Computed values

| formula | space group | functional | excess enthalpy over a mechanical mixture of F-43m CdSe and F-43m HgSe [meV per atom] |
|---|---|---|---|
| Cd3HgSe4 | P-43m | Stillinger-Weber (force field) | 0.082 |